Calculated properties

compound & system & functional & remark & result \\
\hline
bare Ru(0001) & HfCl4 adsorbed on a full inhibitor layer of acetone (bound by acetone → C3H5O* + ½ H2; 4.4 per nm²), less one molecule per cell,, 1.57 nm² cell, gas at 10 Pa & transition-state theory on optB88-vdW//r2SCAN+rVV10 & not checked against measurements; with estimated vibrations & log10(equilibrium coverage) of the molecularly adsorbed species at 250 °C, as a fraction of sites and with reactions neglected -0.6 \\
Si(110) slab with one H adsorbed on each Si atom of the top layer & reaction MoCl5 → MoCl5* (in which the surface's Si-Si bond parts), 1.25 nm² surface unit cell, gas-phase pressure of 10 Pa & transition-state theory on rev-vdW-DF2//r2SCAN+rVV10 & this method missed its lab check on sticking probabilities; the product can fall back, so it assumes a further step that takes 1 s; with estimated vibrations & log10 of net reaction events per site per second at 150 °C, disregarding competing reactions -17.6; log10 of net reaction events per site per second at 250 °C, disregarding competing reactions -16.8; log10 of net reaction events per site per second at 350 °C, disregarding competing reactions -16.3; log10 of net reaction events per site per second at 450 °C, disregarding competing reactions -15.9 \\
F-terminated amorphous HfO$_{2}$ (6.7 F nm⁻²) & reaction MoO2Cl2 → MoO2Cl* + Cl*, slab cell with a surface area of 1.19 nm² & optB88-vdW//r2SCAN+rVV10 & r2SCAN+rVV10 missed its lab check on barriers; includes a rearrangement of the surface; one patch of a glass that a learned potential made; the slab has a lower form & activation barrier from the adsorbed state 1.27 eV \\
NH$_{2}$/NH-terminated amorphous Si$_{3}$N$_{4}$ (4.3 NH$_{2}$/nm², 4.3 NH/nm²) & (cyclopentadienyl)tris(dimethylamido)hafnium adsorbed on a full inhibitor layer of octylphosphonic acid (bound by OctPO3H2 + NH2* → PC8H18O3* + NH3; 4.3 per nm²), less one molecule per cell,, slab cell with a surface area of 1.16 nm² & r2SCAN+rVV10 & one patch of a glass that a learned potential made; the reference layer relaxed to a lower form; the slab has a lower form & shortest intermolecular H···H contact (molecule to inhibitor) 2.13 Å; vertical position of the precursor's Hf atom relative to the topmost non-hydrogen atom of the unperturbed layer, positive above 2.2 Å; net Bader charge of the adsorbed molecule 0.02 e \\
OH-covered wurtzite CoO(0001) (5.7 bridging OH/nm²) as a model for the native oxide on Co & reaction O-H* + Mo(NtBu)2(NMe2)2 → O-Mo(NtBu)(NHtBu)(NMe2)2* (Mo(NtBu)2(NMe2)2 = bis(tert-butylimido)bis(dimethylamido)molybdenum), slab cell with a surface area of 1.40 nm² & r2SCAN+rVV10 & - & H–N separation at the saddle point for the bond that forms 1.26 Å; Mo–O separation at the saddle point for the bond that forms 2.25 Å; O–H separation at the saddle point for the bond that breaks 1.26 Å; lower bound on ν$_{imag}$ of the transition state 1363 cm⁻¹ \\
bare (110) face of tungsten & reaction [C2H3O2]* + MoO2(acac)2 → acac* + [C2H3O2]MoO2(acac)* (MoO2(acac)2 = bis(acetylacetonato)dioxomolybdenum) at a full inhibitor layer of acetic acid (bound by AcOH → C2H3O2* + ½ H2; 7.4 per nm²), less one molecule per cell,, slab cell with a surface area of 1.48 nm² & r2SCAN+rVV10 & not checked against measurements; from a constrained structure, not a true saddle; its electronic state is in doubt & apparent activation energy relative to the separated reactants 5.86 eV; activation barrier from the adsorbed state 6.65 eV \\
TiN(111), with a full layer of O in the places of the next N, and H on one O in three, carrying the product of Ru(chd)(CO)3 → Ru(chd)(CO)2* + CO & reaction Ru(chd)(CO)2* + H2 → RuH(chd)(CO)2* + H* (with that H on an atom that held the fragment), 0.93 nm² cell, gas at 10 Pa & transition-state theory on rev-vdW-DF2//r2SCAN+rVV10 & not checked against measurements; other bonds change too; the product can fall back, so it assumes a further step that takes 1 s; with estimated vibrations & log10 of net reaction events per site per second at 150 °C, disregarding competing reactions -15.8; log10 of net reaction events per site per second at 250 °C, disregarding competing reactions -14.8; log10 of net reaction events per site per second at 350 °C, disregarding competing reactions -14.2; log10 of net reaction events per site per second at 450 °C, disregarding competing reactions -13.7 \\
amorphous WO3 with 4.1 OH per nm² (a model of tungsten's native oxide), carrying the product of Mo(C6H6)2 → Mo(C6H6)* + C6H6 & H2 adsorbed, slab cell with a surface area of 1.46 nm² & transition-state theory on rev-vdW-DF2//r2SCAN+rVV10 & not checked against measurements; one patch of a glass that a learned potential made; the precursor's own reaction is doubtful & 450 °C rate constant for desorption as the intact molecule, as log10(k/s⁻¹) 13.1 \\
distorted cubic TaN(100), bare & reaction MoCl5 → MoCl4* + Cl*, slab cell with a surface area of 1.54 nm² & RPBE//r2SCAN+rVV10 & r2SCAN+rVV10 missed its lab check on barriers; from a constrained structure, not a true saddle; includes a rearrangement of the surface; its electronic state is in doubt; the ideal slab's distortion is peculiar to this cell & activation barrier from the adsorbed state 1.04 eV \\
pristine Cu(111) against a methylated amorphous SiO$_{2}$ model of SiOCH bearing 2.8 Si-CH$_{3}$ and 1.4 OH groups per nm² & initial uptake of dimethylbis(methylcyclopentadienyl)hafnium with no inhibitor, precursor partial pressure 10 Pa & transition-state theory on r2SCAN+rVV10 (no better than guessing on published processes) & this method missed its lab check on sticking probabilities; first steps on ideal surfaces, not a film's selectivity; one patch of a glass that a learned potential made; the limits are for a further step that takes 1 s or no time; the slab may have a lower form; this approach missed its lab check on selectivity; uptake on Cu(111) may be too high & lower estimate of log10 of the relative uptake rate, Cu(111) vs. SiOCH, at T = 150 °C -2.1; lower estimate of log10 of the relative uptake rate, Cu(111) vs. SiOCH, at T = 250 °C -1.3; lower estimate of log10 of the relative uptake rate, Cu(111) vs. SiOCH, at T = 350 °C -0.8; upper bound on log10 of the uptake-rate ratio, Cu(111) to SiOCH, at 150 °C 2.5; upper bound on log10 of the uptake-rate ratio, Cu(111) to SiOCH, at 250 °C 1.1; upper bound on log10 of the uptake-rate ratio, Cu(111) to SiOCH, at 350 °C 1.0 \\
Cu2O(100) with 5.6 bridging OH per nm² (a model of copper's native oxide), carrying the product of Ru(C6H6)(chd) → C12H13Ru* + H* (by C-H scission, and then H2O leaves to the gas, taking the surface's OH with it) & reaction Ru(chd)(C6H5)* + H2 → RuH(C6H5)(chd·H)*, 1.43 nm² surface unit cell, gas-phase pressure of 10 Pa & transition-state theory on rev-vdW-DF2//r2SCAN+rVV10 & not checked against measurements; a barrierless path may exist; a lower path may exist; the precursor's own reaction is doubtful; the product can fall back, so it assumes a further step that takes 1 s; with estimated vibrations & log10 of net reaction events per site per second at 150 °C, disregarding competing reactions -14.5; log10 of net reaction events per site per second at 250 °C, disregarding competing reactions -11.0; log10 of net reaction events per site per second at 350 °C, disregarding competing reactions -8.9; log10 of net reaction events per site per second at 450 °C, disregarding competing reactions -8.8 \\
bare (111) face of copper & HfCl4 adsorbed on a full inhibitor layer of imidazole (bound by imidazole → C3H3N2* + ½ H2; 6.1 per nm²), slab cell with a surface area of 1.48 nm² & optB88-vdW//r2SCAN+rVV10 & not checked against measurements & molecular adsorption energy (negative if bound) -0.57 eV \\
bare (0001) face of cobalt & reaction RuCpEt(CO)2 → Ru(C5H5)(CO)2* + Et* (RuCpEt(CO)2 = dicarbonyl(cyclopentadienyl)(ethyl)ruthenium), slab cell with a surface area of 0.84 nm² & rev-vdW-DF2//r2SCAN+rVV10 & not checked against measurements; a structure isn't fully relaxed & ΔE, separated reactants → adsorbed products, annealed surface -2.71 eV \\
Si$_{0.5}$Ge$_{0.5}$(100)-2×1 surface with one hydrogen atom bonded to each end of every dimer & GeCl4 adsorbed, slab cell with a surface area of 1.22 nm² & ωB97M-V//r2SCAN+rVV10 & not checked against measurements; one random arrangement of the alloy & molecular adsorption energy (negative if bound) -0.46 eV \\
bare Rh(111) & reaction [C6H6N]* + MoO2Cl2 → Cl* + [C6H6N]MoO2Cl at a full inhibitor layer of aniline (bound by aniline → C6H6N* + ½ H2; 3.0 per nm²), 0.99 nm² cell & optB88-vdW//r2SCAN+rVV10 & not checked against measurements; its electronic state is in doubt; r2SCAN+rVV10's magnetism here may be an artefact & ΔE$_{r}$ for forming the adsorbed products from the non-interacting reactants -0.36 eV \\
amorphous Ta$_{2}$O$_{5}$ film surface with an areal OH density of 4.7/nm² & reaction Mo(MeCp)(CO)2(NO) → Mo(CO)2(NO)* + MeCp* (Mo(MeCp)(CO)2(NO) = dicarbonyl(methylcyclopentadienyl)(nitrosyl)molybdenum), 1.27 nm² surface unit cell, gas-phase pressure of 10 Pa & transition-state theory on r2SCAN+rVV10 & this method missed its lab check on sticking probabilities; one patch of a glass that a learned potential made; the product can fall back, so it assumes a further step that takes 1 s; the saddle may be that of another motion; the slab has a lower form; with estimated vibrations & log10 of net reaction events per site per second at 150 °C, disregarding competing reactions -9.1; log10 of net reaction events per site per second at 250 °C, disregarding competing reactions -10.0; log10 of net reaction events per site per second at 350 °C, disregarding competing reactions -10.8; log10 of net reaction events per site per second at 450 °C, disregarding competing reactions -11.4 \\
Ge(100)-(2×1), with one H on each dimer atom & reaction Ge-H* + Ru(tmm)(CO)3 → Ge-Ru(CO)3(tmm·H)* (Ru(tmm)(CO)3 = tricarbonyl(trimethylenemethane)ruthenium), 1.28 nm² cell & optB88-vdW//r2SCAN+rVV10 & not checked against measurements & ΔE$_{r}$ for forming the adsorbed products from the non-interacting reactants -1.27 eV \\
hydroxylated (0001) face of hexagonal La$_{2}$O$_{3}$ at an areal OH density of 10.0 nm⁻² & reaction O-H* + Ru(EtCp)2 → O-Ru(EtCp)* + EtCpH (Ru(EtCp)2 = bis(ethylcyclopentadienyl)ruthenium) at a full inhibitor layer of butanethiol (bound by BuSH + OH* → C4H9S* + H2O; 5.8 per nm²), slab cell with a surface area of 1.20 nm² & r2SCAN+rVV10 & not checked against measurements; crowded by its periodic images; from a constrained structure, not a true saddle; the slab has a lower form; the surface has many forms, and lower ones may exist & activation barrier from the adsorbed state 12.62 eV \\
methylated amorphous SiO2 (a model of SiOCH), with 2.8 Si-CH3 and 1.4 OH per nm², carrying the product of O-H* + CoCp2 → O-Co(C5H5)* + CpH & reaction Co(C5H5)* + H2 → CoH* + CpH, slab cell with a surface area of 1.45 nm² & r2SCAN+rVV10 & one patch of a glass that a learned potential made; the precursor's own reaction is doubtful; the slab may have a lower form & zero-point energy difference between the transition state and the separated reactants 0.15 eV \\
OH/H$_{2}$O-terminated GaN(0001), with OH on 3/4 and H$_{2}$O on 1/4 of the topmost Ga atoms & reaction O-H* + Hf(NMe2)4 → O-Hf(NMe2)3* + HNMe2 (with further changes of bonds; Hf(NMe2)4 = tetrakis(dimethylamido)hafnium), 1.05 nm² surface unit cell, gas-phase pressure of 10 Pa & transition-state theory on r2SCAN+rVV10 & this method missed its lab check on sticking probabilities; a lower path may exist; a lower, reacted state exists; the polar slab has an unscreened field; the slab has a lower form & Arrhenius activation energy at 250 °C, relative to the adsorbed state 0.24 eV; log10 of the first-order pre-exponential factor for reaction of the adsorbed species in s⁻¹ at 250 °C 12.7; decadic logarithm of the rate coefficient in s⁻¹ for reaction out of the adsorbed state at 250 °C 10.4; log10 of the reaction probability per impingement at T = 250 °C -2.6 \\
amorphous Al$_{2}$O$_{3}$ film surface with an areal OH density of 7.2/nm² & reaction [C8H18O3P]* + Mo(CO)6 → [C8H18O3P]Mo(CO)5* + CO at a full inhibitor layer of octylphosphonic acid (bound by OctPO3H2 → OctPO3H2*; 4.5 per nm²), less one molecule per cell,, 1.11 nm² surface unit cell, gas-phase pressure of 10 Pa & transition-state theory on HSE06-D3(BJ)//r2SCAN+rVV10 & not checked against measurements; one patch of a glass that a learned potential made; the reference layer relaxed to a lower form; the slab has a lower form; with estimated vibrations & Arrhenius activation energy at 250 °C, relative to the adsorbed state 1.90 eV; decadic logarithm of the rate coefficient in s⁻¹ for reaction out of the adsorbed state at 250 °C -6.1; log10 k$_{r}$ (reverse reaction, k$_{r}$ in s⁻¹) at 250 °C 11.2; log10 of the reaction probability per impingement at T = 250 °C -17.6 \\
ZnO(0001) (wurtzite, hydroxylated, bridging OH 5.6/nm²) & bis(ethylcyclopentadienyl)ruthenium adsorbed on a full inhibitor layer of (dimethylamino)trimethylsilane (bound by SiMe3(NMe2) + H* → SiC3H9* + C2H7N; 2.8 per nm²), slab cell with a surface area of 1.44 nm² & r2SCAN+rVV10 & not checked against measurements; the polar slab has an unscreened field & molecular adsorption energy (negative if bound) -0.51 eV \\
4H-SiC(0001), with one OH on each top Si atom & reaction O-H* + Ru(dmbd)(CO)3 → O-Ru(CO)3(dmbd·H)* (Ru(dmbd)(CO)3 = tricarbonyl(2,3-dimethylbutadiene)ruthenium), 0.98 nm² cell & r2SCAN+rVV10 & this method missed its lab check on barriers; on the hexagonally stacked one of this polytype's two terraces & activation barrier from the adsorbed state 2.07 eV; apparent activation energy relative to the separated reactants 1.44 eV \\
amorphous MoO3 with 4.1 OH per nm² (a model of molybdenum's native oxide), carrying the product of O-H* + Ru(EtCp)(dmpd) → O-Ru(EtCp)* + Hdmpd & H2 adsorbed, slab cell with a surface area of 1.46 nm² & transition-state theory on rev-vdW-DF2//r2SCAN+rVV10 & not checked against measurements; one patch of a glass that a learned potential made; the precursor's own reaction is doubtful & Arrhenius activation energy of molecular desorption at 250 °C 0.01 eV; 150 °C rate constant for desorption as the intact molecule, as log10(k/s⁻¹) 12.4; 250 °C rate constant for desorption as the intact molecule, as log10(k/s⁻¹) 12.4; 350 °C rate constant for desorption as the intact molecule, as log10(k/s⁻¹) 12.4; 450 °C rate constant for desorption as the intact molecule, as log10(k/s⁻¹) 12.4 \\
bare Mo(110) versus α-cristobalite SiO2(101) with 4.9 Cl per nm² & initial uptake of MoOCl4 with no inhibitor, precursor partial pressure 10 Pa & transition-state theory on r2SCAN+rVV10 (no better than guessing on published processes) & this method missed its lab check on sticking probabilities; first steps on ideal surfaces, not a film's selectivity; the limits are for a further step that takes 1 s or no time; this approach missed its lab check on selectivity; uptake on Mo(110) may be too high & lower limit of log10 of the uptake rate on Mo(110) over that on chlorinated cristobalite (250 °C) 15.2; lower limit of log10 of the uptake rate on Mo(110) over that on chlorinated cristobalite (400 °C) 13.0; lower limit of log10 of the uptake rate on Mo(110) over that on chlorinated cristobalite (550 °C) 11.5; upper limit of log10 of the uptake rate on Mo(110) over that on chlorinated cristobalite (250 °C) 16.8; upper limit of log10 of the uptake rate on Mo(110) over that on chlorinated cristobalite (400 °C) 17.0; upper limit of log10 of the uptake rate on Mo(110) over that on chlorinated cristobalite (550 °C) 17.0 \\
bare (110) face of molybdenum & reaction MoF6 → MoF4* + F* + F* at a full inhibitor layer of butanal (bound by butanal → C4H7O* + ½ H2; 5.9 per nm²), slab cell with a surface area of 1.54 nm² & rev-vdW-DF2//r2SCAN+rVV10 & not checked against measurements; the inhibitors move aside, over an unknown barrier & ΔE$_{r}$ for forming the adsorbed products from the non-interacting reactants -1.93 eV \\